With r²SCAN with HSE06 band edges, we obtain for a Sr interstitial in O4SrW [P4/nbm] (defect formation energy minimized over growth conditions) (remark: further charges may be stable) a formation energy at the VBM for charge state +1 of -0.29 eV. Calculations on Al3AuSc6 [P21/m] with r2SCAN yield a principal EFG component V_zz at the Au site of -15.3 ×10²¹ V/m², an Au-site field-gradient asymmetry parameter of 0.81, an absolute value of eQV_zz/h at the gold nucleus of 202 MHz and a highest nuclear quadrupole resonance frequency of gold of 111 MHz. Calculations on LaNiPt2 [R-3m] with r²SCAN+SOC yield a MAE per unit volume of -0.051 MJ/m³ and an E_MCA of -0.034 meV per magnetic atom. Calculations on Al7AuBa2 [P-4m2] with r2SCAN yield an absolute value of eQV_zz/h at the gold nucleus of 134 MHz and a highest nuclear quadrupole resonance frequency of gold of 67.0 MHz.